DFT results

gas-phase reaction Hf(hmds)(OMe)3 → Hf(OMe)3 + hmds, hmds: bis(trimethylsilyl)amido
functional: PBE0-D3(BJ)
initial-state Hf-N bond length for the ligand that is lost: 2.065 Å
Σ(Wiberg-Mayer bond orders) to the leaving ligand: 0.85
relaxed bond stiffness (inverse compliance) of the bond being cleaved: 258 N/m
Q_Bader(L), L = leaving ligand, reactant geometry: -0.64 e
vertical bond dissociation energy, electronic energy only: 495 kJ mol⁻¹

pristine β-Ga2O3(010), surface O atom (bonded to 2 Ga, and to Hf of the adsorbate; 0.1 Å above the adsorbate-free surface's top heavy atom) beside the adsorbed product of the step HfCl4 → HfCl3* + Cl*, coverage 0.73 per nm²
functional: r²SCAN+rVV10
remark: the surface is metastable, as it has a lower form; the product may have lower forms
shortest O–Ga bond length: 1.89 Å
maximum O–Ga bond length: 2.05 Å
O(surface)-Hf(adsorbate) bond distance: 2.02 Å

an intermediate of the gas-phase ligand exchange Rh(C2H4)2(acac) + Al(CH3)3 → Rh(C2H4)2(CH3) + Al(acac)(CH3)2, singlet, with both the old and the new bonds; acac: acetylacetonate
functional: ωB97M-V//ωB97X-D3(BJ)
remark: not checked against measurements
enthalpy relative to the separated reactants at 298 K: -71.9 kJ mol⁻¹

rhombohedral LaAlO3 [R-3c, #167], N at the O position next to a La vacancy defect, charge +2, C1 symmetry, local vibrational mode: the 2nd highest of 3 found about its light atoms, an asymmetric O-N-O stretch
functional: RPBE at r²SCAN's lattice
remark: its lab check passed, but had no case like this; the structure may be metastable in r2SCAN; further local modes may be missing
ω_harm: 1030 cm⁻¹